## amorphous HfO2 with 6.7 F per nm², surface Hf atom (bonded to 6 O, and to O of the adsorbate; 4.0 Å below the adsorbate-free surface's top heavy atom) beside intact adsorbed acetylacetone (enol), coverage 0.84 per nm²
PBEsol ΔSCF on r2SCAN+rVV10 geometries results
remark: its lab check passed, but had no case like this; one small patch, and a learned potential made the glass; the surface is metastable, as it has a lower form; less sure for a transition metal in a compound
ΔEB(Hf 4f7/2) relative to the substrate line: 0.03 eV